r2SCAN+U predicts that ZnNiAu<sub>2</sub>O<sub>6</sub> in C2/c has an avg. Bader charge (Zn) of 1.44 e, an avg. Bader charge (Ni) of 1.44 e, an avg. Bader charge (Au) of 1.29 e and an avg. Bader charge (O) of -0.91 e. r2SCAN shifted to the HSE06 gap gives Pb<sub>2</sub>(OH)<sub>2</sub>BrCl in Cm a long-wavelength refractive index of 2.11, an ion-clamped dielectric constant of 4.45, an optical constant n at 589 nm of 2.19, a double refraction at long wavelengths of 0.193, an optical anisotropy Δn (589 nm) of 0.237 and a reciprocal dispersive power of 18. DFT (r2SCAN) gives Ag<sub>2</sub>RhGa in P4/mmm a bulk elastic modulus of 145 GPa. DFT (r2SCAN) gives Al2 Co2 Ir1 Mn2 Ni1 in P-4m2 a plasma frequency ω<sub>p</sub> of 3.45 eV, an rms electron group velocity at E<sub>F</sub> of 4.48 ×10⁵ m/s, a ρ<sub>0</sub> × λ of 19.4 ×10⁻¹⁶ Ω m², a minimum plasma frequency of 3.16 eV, a plasma frequency along the direction where it is highest of 3.59 eV and a ρλ along the most favorable axis of 17.8 ×10⁻¹⁶ Ω m².